crystal & case & functional & highest occupied orbital energy E_HOMO of the unreacted slab (vacuum level at zero) [eV] & slab LUMO energy relative to vacuum before the reaction step [eV] & outward dipole moment of the cell at the transition state relative to the unreacted surface [e Å] \\
\hline
α-cristobalite SiO2(101) with a single-silanol surface concentration of 4.9 × 10¹⁴ cm⁻² & reaction O-Zr(NEtMe)3* + H2 → O-ZrH(NEtMe)2* + HNEtMe (co-reactant's ligand exchange; following O-H* + Zr(NEtMe)4 → O-Zr(NEtMe)3* + HNEtMe; the grafted Zr is bonded to one O and one OH of the surface), 1.63 nm² surface cell & r²SCAN+rVV10 & -4.76 & -1.18 & -0.09 \\